Computed values

At the PBE0-D3(BJ)//ωB97X-D3(BJ) level, the gas-phase dissociative electron attachment e⁻ + GaMe(NH2)2 → GaMe(NH2)⁻ + NH2 (remark: not checked against measurements) shows a thermochemical threshold energy at 0 K of 2.68 eV.

At the r²SCAN-D4//ωB97X-D3(BJ) level, the gas-phase dissociative ionization e⁻ + CuH(vtms) → Cu(vtms) + H⁺ + 2 e⁻ (vtms: vinyltrimethylsilane) (remark: not checked against measurements) shows a thermochemical threshold energy at 0 K of 17.24 eV.

According to PBE0-D3(BJ)//ωB97X-D3(BJ), the gas-phase dissociative electron attachment e⁻ + PHMe → PMe + H⁻ (remark: not checked against measurements) has a thermochemical threshold energy at 0 K of 2.53 eV.

According to B2GP-PLYP-D3(BJ)//ωB97X-D3(BJ), the gas-phase electron-impact dissociative ionization Co(C2H4)2 + e⁻ → C2H4⁺ + Co(C2H4) + 2e⁻ (remark: not checked against measurements; a ground state's spin is unsure) has a thermochemical threshold energy at 0 K of 11.82 eV.

At the CCSD(T)//ωB97X-D3(BJ) level, the gas-phase reaction e + GeFI3 → GeI3 + F⁺ + 2e (remark: not checked against measurements) shows a thermochemical threshold energy at 0 K of 22.18 eV.

According to ωB97M-V//ωB97X-D3(BJ), the gas-phase dissociative electron attachment e⁻ + ZrCpBr3 → ZrBr3⁻ + Cp (remark: not checked against measurements; a ground state's spin is unsure) has a thermochemical threshold energy at 0 K of 2.70 eV.

At the r²SCAN-D4//ωB97X-D3(BJ) level, the MoFCl4 + Cl⁻ channel of DEA to gaseous MoFCl5 (remark: not checked against measurements) shows a thermochemical threshold energy at 0 K of -1.82 eV.

At the CCSD(T)//ωB97X-D3(BJ) level, the gas-phase dissociative electron attachment e⁻ + BMe2Br → BMeBr + CH3⁻ (remark: not checked against measurements) shows a thermochemical threshold energy at 0 K of 4.38 eV.

According to PBE0-D3(BJ)//ωB97X-D3(BJ), the gas-phase dissociative ionization e⁻ + SiH2(OEt)2 → SiH(OEt)2 + H⁺ + 2 e⁻ (remark: not checked against measurements) has a thermochemical threshold energy at 0 K of 17.46 eV.

At the B2GP-PLYP-D3(BJ)//ωB97X-D3(BJ) level, the gas-phase ion-pair formation e⁻ + BCpCl2 → BCpCl⁺ + Cl⁻ + e⁻ (remark: not checked against measurements) shows a thermochemical threshold energy at 0 K of 6.50 eV.

At the PBE0-D3(BJ)//ωB97X-D3(BJ) level, the gas-phase ion-pair formation e⁻ + Mo(tBu)F5 → MoF5⁻ + tBu⁺ + e⁻ (remark: not checked against measurements) shows a thermochemical threshold energy at 0 K of 4.43 eV.

According to B2GP-PLYP-D3(BJ)//ωB97X-D3(BJ), the gas-phase ion-pair formation e⁻ + PCl2(SMe) → PCl(SMe)⁺ + Cl⁻ + e⁻ (remark: not checked against measurements) has a thermochemical threshold energy at 0 K of 7.19 eV.